Computed values

When the band of the bend of OH bonded to Hf and Si (one mode per cell) at the reacting site after the step Hf-O-H* + SiMe3(NMe2) → Hf-O-SiMe3* + HNMe2 (earlier: HfCl4 binds at O-H and loses Cl as HCl, then H2O replaces the grafted group's Cl with OH, releasing HCl (three times)) on hydroxylated (101) face of α-cristobalite SiO2 with 4.9 OH nm⁻² present as single silanols (A_cell = 1.6 nm²) is calculated with rev-vdW-DF2 (remark: not checked against measurements; another conformer than in r2SCAN+rVV10; the product may have lower forms), the infrared band strength per cell for out-of-plane polarisation is 19 km/mol.